DFT results

formula & symmetry & system & functional & result \\
\hline
tetragonal AgBaFSe & P4/nmm & - & r2SCAN & density 6.34 g/cm³; energy above competing phases -54 meV/atom; cohesive energy 4.35 eV/atom \\
CsCuHfTe3 & Cmcm & - & HSE06 & calculated band gap 0.32 eV \\
tetragonal BaK$_2$Nb$_2$O$_7$ & I4/mmm & - & r²SCAN+rVV10 & volume 14.6 Å³/atom \\
K2CoCr4O14·2H2O & P-1 & - & r²SCAN+rVV10 & shear modulus 12 GPa; Young's modulus 32 GPa \\
Ca16Zr15WO48 & P-1 & - & PBEsol & density 4.86 g/cm³; energy above competing phases 20 meV/atom; states at Fermi level 0.08 per eV per atom \\
monoclinic CrSe$_5$Ta & P2$_1$/m & (100) surface plane & r²SCAN+rVV10 & work function 4.85 eV \\
Ruddlesden-Popper Ba$_2$O$_4$Zr & - & potassium incorporated on the barium sublattice & derived from HSE06, and from the study of a defect (r²SCAN, against HSE06's band edges, with one trapped carrier's self-interaction removed) & distance of the dopant's acceptor level from the nearer band edge 0.77 eV \\
V2Al5Ge5 & Cmcm & (001) surface & r2SCAN & adsorption energy of whole NH3 in r2SCAN -0.98 eV \\